| Formula | Space group | Case | Method | Result |
|---|---|---|---|---|
| Zr-Ni-Au compound Zr5Ni2Au | P-4m2 | - | DFT (r2SCAN) | formation energy from the elements -0.18 eV per atom |
| LaY2Co2B2O3 | I4/mmm | (001) plane strained biaxially by +1% | PET-OMat-S (machine-learned potential) | atomic volume 12.7 Å³/atom |